Tetraisopropoxohafnium adsorbed on amorphous SiO2 with 4.1 OH per nm² (1.45 nm² cell) was studied in transition-state theory on r2SCAN+rVV10 (remark: not checked against measurements; one patch of a glass that a learned potential made; the slab has a lower form), where its Arrhenius activation energy for molecular desorption (250 °C) equals 1.64 eV, its log10 of the prefactor of molecular desorption in s⁻¹ at 250 °C equals 21.3, its log10 k_des (k_des in s⁻¹) for desorption of the intact molecule at 150 °C equals 1.7, its log10 k_des (k_des in s⁻¹) for desorption of the intact molecule at 250 °C equals 5.5, its log10 k_des (k_des in s⁻¹) for desorption of the intact molecule at 350 °C equals 8.0 and its log10 k_des (k_des in s⁻¹) for desorption of the intact molecule at 450 °C equals 9.8.